Simulation summary

compound  space group  functional  remark  result
MgFeGe2O6  P21/c, No. 14  r2SCAN+U  -  ⟨V_Bader⟩(Mg) 4.8 Å3; ⟨V_Bader⟩(Fe) 9.4 Å3; ⟨V_Bader⟩(Ge) 7.9 Å3; ⟨V_Bader⟩(O) 14.3 Å3
CoNi2  C2/m, No. 12  r2SCAN+SOC  -  MAE per unit volume 0.21 MJ/m³; anisotropy energy E_ani 0.014 meV per magnetic atom; μ₀H_a 0.44 T; magnetic hardness parameter κ 0.43; theoretical (BH)_max 264 kJ/m³; total spin magnetisation (μ₀M_spin) 1.20 T
SrPTe3  P21/c, No. 14  r2SCAN+rVV10  -  electron effective mass m* 0.74 m₀
Ca2Pt2Si  C2/c, No. 15  r2SCAN meta-GGA  -  elastic stiffness constant C44 30.8 GPa; elastic stiffness constant C55 49.8 GPa; elastic stiffness constant C66 56.5 GPa; elastic stiffness constant C15 -13.3 GPa; elastic stiffness constant C25 2.4 GPa; elastic stiffness constant C35 -20.8 GPa
Sr2EuI6  C2/m  r2SCAN+rVV10  -  in-plane effective electron mass m*_e,∥ 0.56 m₀; m_e* (DOS) 0.58 m₀; electron effective density of states (Nc) at 300 K 1.1e+19 cm⁻³; separation between the lowest conduction band and the next one of the same spin 0.39 eV; energy offset to the CBM of the other spin channel 0.26 eV; hole effective mass m_h* 41 m₀
KCaCuCl4  P21/m, No. 11  r2SCAN+rVV10  -  closest Cu–Cl contact distance 2.25 Å; closest Ca–Cl contact distance 2.70 Å; closest K–Cl contact distance 2.98 Å
NaHgReO4  Cmcm, No. 63  r2SCAN+rVV10  -  ⟨V_Bader⟩(Na) 8.8 Å3; ⟨V_Bader⟩(Hg) 41.4 Å3; ⟨V_Bader⟩(Re) 11.7 Å3; ⟨V_Bader⟩(O) 18.2 Å3
NiRh2Pt6  C2/m, No. 12  r2SCAN meta-GGA  -  ⟨V_Bader⟩(Ni) 10.0 Å3; ⟨V_Bader⟩(Rh) 13.5 Å3; ⟨V_Bader⟩(Pt) 15.7 Å3
NiCu5Zn6  Immm, No. 71  r2SCAN meta-GGA  -  cell volume per atom 12.3 Å3/atom
LiY2Te3  Immm  r2SCAN+rVV10  -  electronic density of states at the Fermi level N(E_F) 0.34 per eV per atom
ZrNiAuAl  P63mc, No. 186  r2SCAN meta-GGA  metallic, and in good metals electrons carry most of the heat  bulk modulus divided by modulus of rigidity 2.25; longitudinal sound velocity 5.14 km/s; transverse sound velocity 2.71 km/s; mean sound velocity v_m 3.03 km/s; Θ_D 355 K; κ_min 0.91 W m-1 K-1
La3Y2Bi3  P63/mcm, No. 193  r2SCAN+rVV10  -  G 29.0 GPa; E-modulus 73.6 GPa; Poisson's ratio 0.27; ρ_calc 7.90 g cm⁻³; incompressibility K 53.4 GPa; universal elastic anisotropy index 0.40
Cs2KAlBi2  Ibam, No. 72  r2SCAN shifted to the HSE06 gap+SOC  -  RI (long-wavelength limit) 2.97; optical permittivity ε_opt 8.82; n(589 nm) 3.31; birefringence in the long-wavelength limit 0.273; optical birefringence at 589 nm 0.614; optical absorption edge at 1 μm⁻¹ (direct transitions only) 0.88 eV
CaScMg6  P-6m2  r2SCAN meta-GGA  -  ΔH_f -0.02 eV per atom
Ba3OsN3  P63/m  r2SCAN meta-GGA  -  ⟨V_Bader⟩(Ba) 28.9 Å3; ⟨V_Bader⟩(Os) 21.9 Å3; ⟨V_Bader⟩(N) 16.9 Å3
La2PdZn4Ge3  P-4m2  r2SCAN meta-GGA  -  electron occupation of the 3d subshell per zinc atom 9.9; Zn 3d-band center vs. E_F (occupied states) -7.78 eV; electron occupation of the 4s subshell per germanium atom 1.5; Ge 4s-band center vs. E_F (occupied states) -9.04 eV; electron occupation of the 4p subshell per germanium atom 3.6; Ge 4p-band center vs. E_F (occupied states) -3.13 eV
Y2ZnSi2  P4/mbm, No. 127  r2SCAN meta-GGA  -  CIELAB lightness L* 75; colour parameter a* -3; yellowness (b*) -3; CIELAB chroma C* 4
Rb2Ti2O5  C2/m  r2SCAN meta-GGA  -  hull distance 0.0 meV atom⁻¹; E_coh 5.69 eV per atom; ρ_calc 3.85 g cm⁻³
Ca2CeNbO6  Pc  r2SCAN+U  -  Ce local moment 0.94 μ_B
CmBr2F  R3m  r2SCAN+rVV10  -  bulk elastic modulus 32 GPa
V3S4  P63/m, No. 176  r2SCAN meta-GGA  -  Drude plasma frequency 0.22 eV; r.m.s. Fermi speed 0.72 ×10⁵ m/s; ρλ 796 ×10⁻¹⁶ Ω m²; ω_p,min 0.20 eV; ω_p,max 0.25 eV; ρ × λ (best axis) 647 ×10⁻¹⁶ Ω m²
SmCo2P2  I4/mmm  r2SCAN meta-GGA  -  volume-specific absorption cross-section σ_abs/V of a small sphere in H₂O (400–700 nm) 16 μm²/μm³; volume-specific absorption cross-section σ_abs/V of a small sphere in H₂O (700–1350 nm) 5.2 μm²/μm³
La2In5Bi5  C2/m, No. 12  r2SCAN+rVV10  -  ⟨V_Bader⟩(La) 24.8 Å3; ⟨V_Bader⟩(In) 27.1 Å3; ⟨V_Bader⟩(Bi) 35.9 Å3
TaCrGe  Pnma  r2SCAN meta-GGA  -  closest Cr–Ge contact distance 2.47 Å; closest Ta–Ge contact distance 2.65 Å